DD-r²SCAN run on gallium(III) nitride, Fe–vacancy complex (Fe_{Ga}–v_{N}), net spin moment: 5 μB for charge +1, 4 μB for charge 0 finished: transition level ε(1+/0) measured from the VBM = 1.86 eV, transition level ε(1+/0) measured down from the CBM = 1.83 eV
r²SCAN with HSE06 band edges run on zinc-blende ZnS (F-43m), Si on S's site, with the pure elements as reservoirs (remark: not checked against measurements) finished: defect formation energy with E_F halfway between the VBM and CBM = 4.87 eV, equilibrium charge state for a mid-gap Fermi level = 0.00 e
RPBE run on •Si≡N3 defect near the interface of Si₃N₄ on polar-face Al₀.₂₅Ga₀.₇₅N, 5.1 Å into the amorphous Si3N4 from interface 2, the N face, (000-1), of Al0.25Ga0.75N against Si3N4, total charge 0, reaction: among the atoms of Si-H + NH3, a step that breaks Si-H, Si-H and N-H and forms Si-H, Si-H and H-N (remark: one path at one site in one model; a more direct path may be much lower; not checked against measurements) finished: forward reaction barrier = 1.95 eV, reverse barrier = 1.95 eV
DD-r²SCAN run on C-type yttria, Cu-on-Y substitution, 6-coordinate Y site, mean Y–O bond length 2.28 Å, spin-only moments 1 μB (charge -1) and 0 μB (charge -2) (remark: it has rearranged away from the named sites) finished: configuration coordinate displacement ΔQ for the -1/-2 transition = 4.85 amu^½ Å, largest atom displacement on changing charge state, -1/-2 = 0.50 Å
optB88-vdW//rev-vdW-DF2 run on decomposition of surface-bound SiH₂I₂ to surface-bound SiH₂I and I on Si-terminated TaSi₂(101̄2) bearing an I precoverage of 6.5 per nm², supercell area of 1.53 nm² (remark: the same calculation in rev-vdW-DF2 missed its lab check on clean surfaces' barriers; the surface itself rearranges; the layer rearranges into a higher form than its reference, and a lower one may exist; the barrier may be far too high, as the path may not begin at the reactant's lowest pose; the search may have missed a lower arrangement of the layer) finished: reverse activation barrier from the separately adsorbed products = 0.80 eV
r²SCAN on r²SCAN+rVV10 geometries run on AlN(0001) surface with three F atoms per four surface Al atoms, surface Al atom (bonded to 3 N, and to O of the adsorbate; 1.8 Å below the adsorbate-free surface's top heavy atom; Al-N 1.86 to 1.88 Å, Al-adsorbate O 1.93 Å) beside intact adsorbed acetylacetone (enol), adsorbed at a surface density of 1.00 × 10¹⁴ per cm² (remark: the slab has an unscreened polarization field; a bond of the surface opens) finished: Bader effective charge of aluminum in the ground state = 2.42 e, Bader charge of Al with the core hole (hole charge included) = 2.73 e
r²SCAN+rVV10 run on clean Si0.25Ge0.75(001)-2×1, band of the symmetric P-H stretch of PH2 bonded to Si (one mode per cell) at the reacting site after the step PH3(g) → PH2* + H* (at the two atoms of one dimer (bare Si and bare Si)), 2.5 nm² cell (remark: the product may have lower forms) finished: mean internuclear distance r of the bonds taking part in the stretch = 1.424 Å, longitudinal interatomic force constant (Cartesian IFC) of the bond = 19.4 eV/Å²
r²SCAN+rVV10//rev-vdW-DF2 run on reaction Si2H6* → 2 SiH3* on Ni-terminated δ-Ni2Si(100) (axes b < a < c) precovered with 5.7 CO per nm², supercell area of 1.05 nm² (remark: the same calculation in rev-vdW-DF2 missed its lab check on clean surfaces' barriers; an adsorbate has partly split; it may split as it lands; the layer rearranges into a higher form than its reference, and a lower one may exist) finished: activation barrier relative to the adsorbed reactant = 0.28 eV
HSE06 on r²SCAN geometries run on reconstructed clean monoclinic HfO₂(001) in which each replaced O then gave way to 2 Br, at 2.8 per nm², recoil ejection of HfBr from the surface, HfBr kicked collectively along the outward normal, 3 Hf–O + 1 Hf–Br bonds to the surface, Hf depth 2.47 Å below the top atom, cell area 1.06 nm², 0 K (remark: not checked against measurements) finished: unrelaxed removal energy of neutral HfBr (all atoms fixed) = 17.74 eV
PBE0-D3(BJ)/SMD//B3LYP-D4 with no outer waters run on aqueous conversion of [Ce(C5H8NO2)(H2O)7]²⁺ (tricapped trigonal prismatic, doublet, ligand bound by 1 amine N and 1 carboxyl O) to [Ce(C5H8NO2)(H2O)8]²⁺ (capped square antiprismatic, doublet, ligand bound by 1 carboxyl O), balanced by liquid water; ligand, in any protonation state: L-prolinate (remark: not checked against measurements) finished: Gibbs energy change under standard-state conditions at 25 °C = 7.3 kJ/mol
r²SCAN+rVV10 run on Cl/4H-SiC(112̄0) at 14.9 Cl per nm², starting from the bare surface, removal of one surface atom as SiCl3(g), 1.07 nm² supercell (remark: not checked against measurements; a rebuilt layer, which a real surface needn't reach; an upper bound) finished: E_removal (easiest site found, any ligands from the surface) = 5.01 eV
rev-vdW-DF2 run on bare tetragonal SrTiO3(001), SrO-ended, ordered monolayer of the carboxylic acid C7H6O2 (R-COOH → RCOO* + H*, R = phenyl, H* on a surface anion), 2.2 molecules per nm², 2 per cell (remark: this kind of calculation missed its lab check; such tilts were far too large) finished: average chain tilt angle with respect to the surface normal = 63.5 deg
r²SCAN with a full core hole run on amorphous 1:4:1 indium-gallium-zinc oxide, O atom (neighbours Ga at 1.82 Å (which has 4 O), Ga at 1.87 Å (4 O), Ga at 2.19 Å (5 O); 2.62 Å from the defect) at an O vacancy (charge +2; the missing O was bonded to 2 Ga and 1 Zn; nearest metals Ga at 1.6 Å, Ga at 2.4 Å, Zn at 2.7 Å, Ga at 3.0 Å and Ga at 3.5 Å), broadened by 1 eV, energy scale aligned to the experimental peak of ZnO (remark: not checked against measurements; a learned potential made the glass; includes a lasting rearrangement of the glass) finished: O K-edge absorption cross section at the 1st of 3 peaks = 1.12 Mb, O K-edge XAS peak cross-section (peak 2 of 3) = 0.99 Mb, oxygen K-edge X-ray absorption cross section at peak 3 of 3 = 0.64 Mb
r²SCAN+rVV10 with PBEsol's Born charges and ε∞ run on La/Sc co-substituted Sr₅Ti₄O₁₃ (Ruddlesden-Popper phase, 2 La replacing Sr and 2 Sc replacing Ti in 2 f.u.), lowest-energy arrangement found, stress-free, space group P1̄, axes of the ideal Ruddlesden-Popper cell with a ≤ b, single domain at 0 K, clamped strain (remark: this method missed its lab check) finished: mean static relative permittivity = 88.3, static dielectric tensor component ε_aa = 130, total (electronic + ionic) dielectric constant along b = 104, static dielectric constant along c = 30.7
binary-encounter-Bethe (BEB) theory on G0W0 levels//ωB97X-D3(BJ) run on gaseous BMe2(OPh), name: dimethyl(phenoxy)borane (remark: not checked against measurements) finished: electron energy at the peak of the ionisation cross section = 74 eV
rev-vdW-DF2 on r²SCAN+rVV10 geometries run on one F atom on free-standing graphene with a six-atom hole (one ring) whose 6 rim atoms are replaced by O, at the transition state for passing through (remark: an electronic state is unsure; the spin state depends on the k-mesh) finished: total m_spin = 0.57 μ_B
rev-vdW-DF2 run on NH₂NH adsorbed on CO-precovered Ir(111) with 7.8 CO per nm², supercell area of 1.03 nm² (remark: the layer rearranges into a higher form than its reference, and a lower one may exist) finished: q_Bader(ads) = -0.08 e, work-function difference between the surface with and without the adsorbate = -0.59 eV, highest harmonic wavenumber of the adsorbate = 3343 cm^-1
HSE06 ΔSCF on r²SCAN+rVV10 geometries run on adsorbate-free wurtzite-type ZnO(101̄0), surface Zn atom (bonded to 3 O, and to N of the adsorbate; 0.3 Å above the adsorbate-free surface's top heavy atom) beside the adsorbed product of the step SiH3* → SiH2* + H* (earlier: SiH3(NiPr2) dissociates at its bond to NiPr2), adsorbed at a surface density of 0.75 × 10¹⁴ per cm² (remark: its lab check passed, but had no case like this; the product may have lower forms) finished: E_B(Zn 2p3/2) − E_B(substrate Zn 2p3/2) = 0.84 eV
LAK on r²SCAN geometries run on amorphous 3:2:1 indium-gallium-zinc oxide, O atom (bonded to 3 In and 1 Ga; 3.78 Å from the defect) at interstitial H (charge -1; as a hydroxyl; nearest metals Ga at 2.4 Å, Ga at 2.5 Å, Zn at 2.5 Å, In at 2.7 Å and In at 2.7 Å) (remark: such values missed their lab check; a learned potential made the glass; it may ionize in a larger cell; metals trap two of the electrons, and in HSE06 such forms are almost never as stable as charge +1; the sign means little, as η is near 1) finished: C_Q(¹⁷O) = -1.36 MHz
PBEsol ΔSCF on r²SCAN geometries run on CuAu-I ordered InGaAs₂, Si–vacancy complex (Si_{In}–v_{Ga}), In and Ga in alternate (001) planes (the real alloy is mostly random), charge -2, atom: As with 1 Ga at 2.43 Å and 2 In at 2.59 to 2.60 Å, 2.2 Å from the defect (remark: such values missed their lab check; one k-point can split like atoms by about 0.3 eV) finished: ΔBE(As 3d) vs. defect-free bulk = -0.93 eV
r²SCAN+rVV10 run on (2×1)-reconstructed Si(100) with one Br on every dimer atom after Br→F exchange of 6.8 per nm², 1.18 nm² supercell (remark: from a provisional projection) finished: baseline mean ICOHP per surviving Si–Si back bond, prior to modification, surface Si that goes on to bond 1 added F = -5.28 eV, post-modification mean ICOHP of surviving Si-Si back bonds at surface Si bonded to 1 added F = -5.50 eV
RPBE on rescaled r²SCAN geometries run on RuTi (#221), Cl at a vacancy trap on the Ti sublattice, Cl with 8 Ru and 5 Ti neighbors, including Ti vacancy formation, chemical potentials from gaseous Cl₂ for Cl and the pure element for Ti (remark: not checked against measurements) finished: solution energy without ZPE correction = 4.71 eV, ZPE-corrected solution energy (ZPE from r2SCAN) = 4.73 eV
GGA-PBEsol run on single adatom of Mn at a step of type A (square microfacet) on Ti(0001) (remark: the adatom is metastable, as it's lower once it enters or rearranges the surface; the program warned about an electronic state; functionals disagree on its spin) finished: nearest-neighbor Ti distance at the step foot = 2.26 Å, Hirshfeld local magnetic moment magnitude at the bottom of the step = 0.00 μ_B
GGA-PBEsol run on bare Ru(0001) surface, band of the antisymmetric N-C stretch of CH3 bonded to N (the highest in wavenumber of 3 such; one mode per cell) at the reacting site after the step Ti(NMe2)4 → Ti(NMe2)3* + NMe2*, 1.0 nm² surface cell (remark: the product may have lower forms) finished: mean internuclear distance r of the bonds taking part in the stretch = 1.440 Å
HSE06//r²SCAN+rVV10 run on diamond(100)-(2×1), with one H on each dimer atom, after replacing 11.9 H per nm² by Br, reaction H(surface) + 1/2 Br2(g) → Br(surface) + 1/2 H2(g), 1.01 nm² supercell (remark: r2SCAN+rVV10 missed its lab check on metals; a rebuilt layer, which a real surface needn't reach) finished: ΔE_r averaged over coverage from 0 to this value = 1.65 eV
r²SCAN on r²SCAN+rVV10 geometries run on SiOₓ glass (x = 1.5, simulated as Si₄₄O₆₆), one Ar atom, min.-energy site, 1 cell, d(center–nearest atom) = 3.26 Å in pristine glass, min. contact d(Ar···O) = 3.27 Å (remark: not checked against measurements; the glass is a bond-switching model) finished: solution energy (relative to the free gas, negative if bound) = -0.06 eV
r²SCAN-D4//PBE0-D3(BJ) run on gaseous RhCl(CO)2, 10 Pa in N₂ diluent (100 Pa) (remark: not checked against measurements) finished: equilibrium monomer fraction at 100 °C (log10, fraction of formula units) = -9.9, equilibrium monomer fraction at 200 °C (log10, fraction of formula units) = -6.3, equilibrium monomer fraction at 300 °C (log10, fraction of formula units) = -3.9, equilibrium monomer fraction at 400 °C (log10, fraction of formula units) = -2.3
LAK on r²SCAN geometries run on amorphous 1:3:6 indium-gallium-zinc oxide, O atom (bonded to 3 Ga; 3.09 Å from the defect) at an O vacancy holding one H (charge -1; as H on metal; the missing O was bonded to 1 Ga and 3 Zn; nearest metals Zn at 1.9 Å, Zn at 2.0 Å, Ga at 2.1 Å, Zn at 2.7 Å and Ga at 2.8 Å) (remark: such values missed their lab check; a learned potential made the glass; metals trap two of the electrons, and in HSE06 such forms are almost never as stable as charge +1) finished: C_Q(¹⁷O) = 4.80 MHz
transition-state theory with Eckart tunneling on PBE0-D3(BJ)//ωB97X-D3(BJ) run on the gas-phase oxidative addition CuCp + SiH2Cl2 → CuH(SiHCl2)Cp (remark: the same calculation in ωB97M-V missed its lab check on rates; part of the path wasn't followed, so the barrier may be higher; needs a change of spin, so may be far slower; may be far slower at low pressure; a path in another spin may be far faster) finished: log10 k (k in cm³ molecule⁻¹ s⁻¹, 100 °C, triplet path, high-pressure limit) = -32.5, log10 k (k in cm³ molecule⁻¹ s⁻¹, 200 °C, triplet path, high-pressure limit) = -28.4, log10 k (k in cm³ molecule⁻¹ s⁻¹, 300 °C, triplet path, high-pressure limit) = -25.7, log10 k (k in cm³ molecule⁻¹ s⁻¹, 400 °C, triplet path, high-pressure limit) = -23.7
LDA run on α-In₂Se₃-structured AlGaSeTe₂ monolayer ordered Te-Al-Se-Ga-Te from its bottom face, relative to the polar form with its fourfold metal at the bottom, AbCaB form (both metals sixfold, middle anion centred), on the polar lattice (remark: not checked against measurements; the gap closes away from the polar form, so it's sensitive to the k-mesh; the polar form is unstable) finished: energy relative to the polar phase = 258.61 meV per 5-atom cell
binary-encounter-Bethe (BEB) theory on G0W0 levels//ωB97X-D3(BJ) run on gaseous NbCl5(PMe3), name: pentachloro(trimethylphosphine)niobium (remark: not checked against measurements) finished: total electron-impact ionization cross section at 70 eV = 35.7 Å², total electron-impact ionization cross section at 100 eV = 34.0 Å², total electron-impact ionization cross section at 200 eV = 26.2 Å², total electron-impact ionization cross section at 500 eV = 15.0 Å², total electron-impact ionization cross section at 1000 eV = 8.97 Å²
B3LYP-D4/C-PCM run on the fourth transition state in the aqueous cleavage of the Si-Ge bond of SiH2(GeH3)-GeH3 (a cluster model of SiGe) by F⁻, 4 further explicit waters, etchant at 1 mol/L, associative path; at this point: H transfer finished: distance between the central Si and the leaving Ge = 4.293 Å, imag. freq. (abs. value) = 1296 cm^-1